Calculated properties

With MACE-MPA-0 (machine-learned potential), we obtain for Pt5Li [C2/m] a formation energy per atom of -0.25 eV atom⁻¹. With RPA@r2SCAN, we obtain for Mo2WB6 [R-3m] a formation energy per atom of -0.21 eV atom⁻¹.